Benchmark for monoclinic LaPt2Ge2 (P21/c)

Band gap
- calculated, r2SCAN: 0.00 eV
- experiment: 0 eV (a metal, no gap)